First-principles data

| Compound | Space group | System | Method | Result |
|---|---|---|---|---|
| Ti2CrCo | P4/mmm | neutral Ti vacancy, 32-atom cell | GGA-PBEsol | density of states within about 0.4 eV of the Fermi level 1.064 states/eV per atom; spin polarisation near the Fermi level 1.09 %; net spin moment of the cell 2.976 μB; largest spin moment on one atom 0.793 μB |
| defect chalcopyrite zinc aluminum telluride | - | Fe_Zn, 1 in 5 | HSE | calculated widest gap near the Fermi level 2.198 eV; calculated gap between filled and empty levels 2.198 eV; net spin moment of the cell 4 μB; largest spin moment on one atom 3.539 μB |
| Fe5CoPd2Ni2 | P4/mmm | - | AM05 | density of states within about 0.4 eV of the Fermi level 0.926 states/eV per atom; spin polarisation near the Fermi level -51.44 %; largest spin moment on one atom 2.821 μB |
| ordered Cd0.5Zn0.5S(100) surface | Pna2_1 | 10.2 Å film | WC | ionization potential 6.03 eV |
| L21 FeCo2Ga | - | Pb_Ga, 1 in 8 | GGA-PBEsol | density of states within about 0.4 eV of the Fermi level 0.561 states/eV per atom; spin polarisation near the Fermi level -24.74 %; net spin moment of the cell 40.84 μB; largest spin moment on one atom 2.811 μB |
| HfSc2Pt2Ag3 | Amm2 | - | AM05 | density of states within about 0.4 eV of the Fermi level 0.586 states/eV per atom |
| SbSeO | - | Te_Sb in a sheet, 1 in 10 | HSE | substitution energy 1.69 eV |
| Ga3NPSb | P3m1 | (11-20) surface, 7.5 Å film | GGA-PBEsol | surface energy 0.23 J/m2 |